Calculations on an ordered monolayer of the phosphonic acid C18H39O3P (R-PO(OH)2 → RPO3H* + H*, R = octadecyl, H* on a surface anion) on bare rutile TiO2(110) (2.61 molecules per nm², 1 per cell) with rev-vdW-DF2 (remark: sensitive to the slab's thickness) yield a number of gauche defects in the chains of 0 per cell, a mean number of adsorbate–substrate bonds of 2 per molecule and a mean bond length between adsorbate O and surface Ti of 2.04 Å. Calculations on an NbOI2-type monolayer of NbOF2 (lowest form kept from a search in a 2×1 cell, on the polar form's lattice, space group Pbam) with r²SCAN+rVV10 (remark: not checked against measurements; only roughly relaxed, and may have returned to the polar or another known form) yield an E − E_polar of -18.00 meV per 8-atom cell, an absolute potential difference between the vacua on its two sides of 0.00 V and a vertical centre-to-centre distance between the highest and lowest atoms of 3.16 Å. With LAK ΔSCF on r²SCAN geometries, we obtain for an In atom (with a share of the trapped electrons; neighbours O at 2.09, 2.11 and 2.15 Å; nearest metal In at 2.85 Å; 3.78 Å from the defect) at interstitial H (charge -1; as a hydroxyl; nearest metals Ga at 2.4 Å, In at 2.7 Å, In at 2.7 Å, In at 2.9 Å and In at 3.1 Å) in amorphous In-Ga-Zn-O (In:Ga:Zn = 4:1:1) (remark: not checked against measurements; a learned potential made the glass; metals trap two of the electrons, and in HSE06 such forms are almost never as stable as charge +1; includes a lasting rearrangement of the glass; without the cell's charged background, about 0.2 eV higher per unit of positive charge) an EB(In 3d) − ⟨EB(In 3d, defect-free film)⟩ of 0.44 eV. With r²SCAN on HSE06 geometries, we obtain for Ca on Hf's site next to W on Hf's site in monoclinic HfO2 (P21/c) (charge +1, spin 1/2, about C1 symmetry, nucleus: Hf with 7 O at 2.04 to 2.23 Å, 2.22 Å from the atom with the most spin) (remark: this charge is never the stable one; the isotropic part lacks core polarization) an A_iso(¹⁷⁷Hf) of -15.0 MHz and a ¹⁷⁷Hf anisotropic hyperfine parameter b (A∥ = a + 2b) of -0.62 MHz. With optB88-vdW//rev-vdW-DF2, we obtain for the reaction IrCp(CO)2* → Ir(cyclo[CCHCHCHCH])(CO)2* + H* on Ir(211) precovered with 7.7 CO per nm² (1.82 nm² cell) (remark: the same calculation in rev-vdW-DF2 missed its lab check on clean surfaces' barriers; an adsorbate's ring lies on the surface, and has nearly left its metal; an adsorbed state may be short-lived) an activation energy from the adsorbed reactant of 0.88 eV. With r²SCAN ΔSCF on r²SCAN+rVV10 geometries, we obtain for a C atom (in a molecule with no bond to the surface; bonded to H and 2 C) of intact adsorbed 2,2,6,6-tetramethyl-3,5-heptanedione (enol) on α-cristobalite SiO2(101) with 2.4 OSiMe3 and 2.4 OH per nm² (coverage 0.61 per nm²) (remark: not checked against measurements; one of several forms of this termination) a core-level C 1s binding-energy shift (relative to C bonded to H and 2 C in gaseous Hthd) of -0.05 eV, an initial-state part of the C 1s shift (relative to C bonded to H and 2 C in gaseous Hthd) of 0.61 eV and a final-state (screening) part of the C 1s shift (relative to C bonded to H and 2 C in gaseous Hthd) of -0.66 eV. With RPBE, we obtain for Co diffusion along the (10-13)[1-210] symmetric tilt grain boundary in hcp Ru (remark: the same calculation in r2SCAN missed its lab check) a [1-210] diffusion activation energy, migration plus any defect formation of 2.91 eV, a [30-3-2] diffusion activation energy, migration plus any defect formation of 4.41 eV, an activation energy in the easiest direction minus the bulk value of -1.68 eV and a ΔQ + E_seg for the direction of lowest activation energy, with ΔQ = Qgb − Q_bulk of -1.94 eV. Calculations on interstitial O near the interface of amorphous Al2O3 on amorphous In3GaZn2O8 (2.6 Å into the amorphous In3GaZn2O8 from interface 2, bonded to 1 O + 1 Zn at charge +1, bonded to 1 Ga + 1 In + 1 Zn at charge -2) with HSE06 hybrid DFT (remark: one site in one model; its depth differs with its charge) yield a net spin magnetic moment in charge state -1 of 1 μ_B, an O–Ga bond length, the shortest bond of the O atom, in charge state -1 of 1.858 Å, an IAO charge of the O atom, charge state -1 of -0.94 e and a highest Hirshfeld atomic spin density, on O, q = -1 of 0.68 μ_B. With DFT-LDA, we obtain for polar orthorhombic (Pca21) ZrO2 with La on 6.25% of the cation sites and H on 3.12% of the anion sites (stress-free, one quasi-random Zr30La2O62H2 cell, uniform polarization reversal with oxygen crossing the cation planes, through Pbcm) (remark: not checked against measurements) an energy barrier to polarisation reversal, ΔEb of 127.4 meV per formula unit, a relative energy of the reversed state (initial state = 0, dopants not redistributed) of -0.1 meV per formula unit and a half the switched polarization along c of 65.4 μC/cm². Calculations on N at the Σ7 symmetric tilt GB with (321) boundary plane and [-111] rotation axis in fcc Cu (one solute atom per 0.96 nm²) with r2SCAN meta-GGA (remark: only its sign was checked against measurements) yield an effect of solute on work of separation, per solute atom, Rice-Wang (positive = cohesion-enhancing, negative = embrittling), ground-state solute site on either fracture surface of -0.50 eV and a ΔW_sep (solute at its lowest-energy fracture-surface site) of -0.08 J m⁻². Calculations on the reaction Co* + 2 Cl* + 2 Hdmae(g) → Co vacancy + Co(dmae)2(g) + 2 HCl(g) (dmae = 2-dimethylaminoethoxide) at a top Co atom (originally bonded to 5 Cl) on CoCl2(10-14) (1.49 nm² cell) with rev-vdW-DF2//r²SCAN+rVV10 (remark: r2SCAN+rVV10 missed its lab check on which materials etch) yield a ΔE_rxn per atom removed (overall reaction) of 1.47 eV. Calculations on V_In near the interface of coherently strained In0.5Ga0.5As on InP(001) (8.1 Å into the In0.5Ga0.5As from interface 1, at a site bonded to 4 As) with TASK (remark: one site in one model; a metastable level in HSE06; the same calculation in HSE06 missed its lab check) yield a -1/-2 CTL relative to the In0.5Ga0.5As VBM of 0.32 eV. Calculations on the reaction Ga(CH3)3(g) + H* → Ga(CH3)2* + CH4(g) (exchange with a surface group; the two bonds swap partners) at a surface Sn atom next to Ge on hydrogen-terminated Ge(001)-2×1 surface (2.56 nm² cell) with transition-state theory on rev-vdW-DF2//r²SCAN+rVV10 (remark: not checked against measurements) yield a lg(r/s⁻¹) per free surface site, gas → TS, 1 Torr, 300 °C of -2.5, a lg(r/s⁻¹) per free surface site, gas → TS, 1 Torr, 400 °C of -2.0, a lg(r/s⁻¹) per free surface site, gas → TS, 1 Torr, 500 °C of -1.7, a log10 k (s⁻¹) for barrier crossing from the adsorbed state, 300 °C of 6.4, a log10 k (s⁻¹) for barrier crossing from the adsorbed state, 400 °C of 7.3 and a log10 k (s⁻¹) for barrier crossing from the adsorbed state, 500 °C of 7.9. Calculations on Bi at the Ga position in gallium mononitride (charge +2) with HSE06 (partly with r²SCAN force constants) + T-matrix (remark: not checked against measurements; the defect's scattering is probably a little low; a charged defect's resonance can depend on the cell's size; from a small supercell, whose images affect the defect strongly) yield a lowest phonon scattering resonance frequency (sharp or broad) from phase-shift analysis of 3.0 THz. Calculations on an N atom (in C4H13N2Si; bonded to 2 C and Si; accepting an H bond from N; one of 2 alike) of the adsorbed product of the step N-H* + SiH(NMe2)3 → N-SiH(NMe2)2* + HNMe2 on (111)-oriented TiN with one NH on every N site of the next growth layer (coverage 1.08 per nm²) with r²SCAN on r²SCAN+rVV10 geometries (remark: an idealized termination; the product may have lower forms; the hole is probably overscreened in this small cell) yield a Q_Bader of N (final state, incl. core-hole charge) of -1.31 e and a Bader electrons gained by the adsorbate upon core-hole creation (overestimates the charge transfer) of 0.39. Calculations on C at the N position next to Zr at the Al position in aluminium nitride (charge 0, atom: C with 3 Al at 1.92 Å and 1 Zr at 2.04 Å, part of the defect) with r²SCAN ΔSCF (remark: such values missed their lab check) yield a ΔEB(C 1s) relative to C_N (q = -1) of 0.99 eV, an initial-state term of ΔEB(C 1s) (reference: C on the N site, defect charge -1) of 1.16 eV and a final-state screening term in ΔEB(C 1s) relative to C_N(q = -1) of -0.17 eV. With rev-vdW-DF2//r²SCAN+rVV10, we obtain for the reaction H2O(g) → O(surface) + H2(g) on pristine CoSi2(111) slab with Si-Co-Si trilayer termination after O adsorption at 24.6 per nm² (1.10 nm² cell) (remark: not checked against measurements; a rebuilt layer, which a real surface needn't reach; the slab may be too thin) a cumulative average reaction energy up to this coverage, starting from zero of -1.54 eV. Calculations on the reaction HCl(g) → HCl(surface, split or whole) on rearranged form of bare β-Ga2O3(010), after adsorbing 10.2 HCl per nm² (1.37 nm² cell) with RPBE//r²SCAN+rVV10 (remark: not checked against measurements; a rebuilt layer, which a real surface needn't reach) yield a cumulative average reaction energy up to this coverage, starting from zero of -0.94 eV and an interval-averaged reaction energy (coverage from 7.3/nm² to the current coverage) of -0.50 eV. Calculations on an O atom (bonded to 2 Ga and 1 Zn; to 2 Ga without the defect; 3.07 Å from the defect) at an O vacancy (charge +2; the missing O was bonded to 1 In and 2 Zn; nearest metals Zn at 2.0 Å, Zn at 2.4 Å, In at 2.7 Å, Ga at 3.1 Å and Ga at 3.5 Å) in amorphous In-Ga-Zn oxide (In:Ga:Zn = 1:1:2) with LAK on r²SCAN geometries (remark: such values missed their lab check; a learned potential made the glass) yield an oxygen-17 quadrupolar coupling C_Q of 5.55 MHz. With DFT-LDA, we obtain for polar orthorhombic (Pca21) Hf0.5Zr0.5O2 with Be on 3.12% of the cation sites and compensating vacancies on 1.56% of the O sites (clamped to the polar phase's (111) plane at 0% biaxial strain, in its own lowest orientation, one quasi-random Zr16Hf15BeO63 cell) (remark: not checked against measurements) a calculated band gap Eg (counting any defect levels) of 3.80 eV. Calculations on CH3N(C)CHCHO on the (0001) surface of cobalt with rev-vdW-DF2 (remark: this method missed its lab check) yield a formation energy w.r.t. CH4(g) + NH3(g) + H2O(g) + H2(g) of 4.61 eV. With r2SCAN meta-GGA, we obtain for an O atom (bonded to 1 In and 3 Zn; 3.80 Å from the defect) at interstitial H (charge +1; as a hydroxyl; nearest metals Zn at 2.3 Å, Zn at 2.4 Å, Zn at 2.8 Å, Zn at 2.8 Å and Zn at 2.8 Å) in amorphous In-Zn mixed oxide with a molar In-to-Zn ratio of 1:5 (remark: such values missed their lab check; a learned potential made the glass) an oxygen-17 quadrupolar coupling C_Q of -4.50 MHz and an EFG asymmetry parameter η of 0.53. With r²SCAN with semicore states, we obtain for a Ga atom (bonded to 5 O at 1.86 to 2.09 Å) in amorphous In-Ga mixed oxide with a molar In-to-Ga ratio of 1:5 (defect-free, quenched sample 4) (remark: such values missed their lab check; a learned potential made the glass) a ⁷¹Ga NMR quadrupolar coupling parameter C_Q of -14.7 MHz. Calculations on W on Hf's site next to interstitial H in HfZrO4 (Pc) (net spin 2 μB at charge -1 and 1 μB at charge -2, in a metastable form at charge -1) with HISS (remark: such values missed their lab check) yield a Franck–Condon shift dFC in charge state -1, from the geometry of charge state -2 of 1.34 eV, a Huang–Rhys factor in charge state -1, starting from the geometry of charge state -2 of 54, an effective harmonic phonon energy of the q = -1 potential energy curve in the -1/-2 configuration coordinate diagram of 21 meV, a Franck–Condon shift dFC in charge state -2, from the geometry of charge state -1 of 1.31 eV, a Huang–Rhys factor in charge state -2, starting from the geometry of charge state -1 of 44 and an effective harmonic phonon energy of the q = -2 potential energy curve in the -1/-2 configuration coordinate diagram of 25 meV.